Computed values

When a Ga atom (neighbours O at 1.83, 1.85 and 1.86 Å; H at 1.69 Å; nearest metal In at 2.97 Å; 1.69 Å from the defect) at an O vacancy holding two H (charge +2; as one H on metal and a hydroxyl; the missing O was bonded to 2 In, 1 Ga and 1 Zn; nearest metals Ga at 1.9 Å, In at 2.2 Å, In at 2.6 Å, Zn at 2.6 Å and Zn at 3.5 Å) in a-InGaZnO4 at a low density of 4.75 g/cm³ is calculated with LAK on r2SCAN geometries (remark: such values missed their lab check; a learned potential made the glass), the C_Q(⁷¹Ga) is 15.5 MHz and the ηQ is 0.20.